formula & system & method & remark & E_B(O 1s) (adsorbate-free surface E_vac = 0, calibrated to one experimental line) [eV] & O 1s BE shift from the substrate signal [eV] \\
\hline
fluorine-terminated m-HfO2(001) with a bridging F density of 7.6 nm⁻² & O atom (bonded to H and C; donating an H bond to O) of intact adsorbed hexafluoroacetylacetone (enol), surface coverage 0.95 nm⁻² & HSE06 ΔSCF on r2SCAN+rVV10 geometries & its lab check passed, but had no case like this; one of several forms of this termination; the surface is metastable, as it has a lower form; at best metastable, as a reacted form is lower & 539.17 & 2.69 \\
α-cristobalite SiO2 (101) with a trimethylsiloxy grafting density of 2.4 nm⁻² and a surface OH density of 2.4 nm⁻² & O atom (in a molecule with no bond to the surface; bonded to C and Hf; one of 4 alike) of intact adsorbed Hf(OMe)4, surface coverage 0.61 nm⁻² & HSE06 ΔSCF on r2SCAN+rVV10 geometries & its lab check passed, but had no case like this; one of several forms of this termination & 536.43 & -0.80 \\